Simulation summary

When Fe4PdPtB4 (P4/m, tetragonal) is calculated with DFT-LDA, the magnetization M is 0.76 μ_B/atom.
We ran DFT (PBEsol) on FePt2Pd2Ni3 (P2/m) and found that its magnetization M is 0.79 μ_B/atom.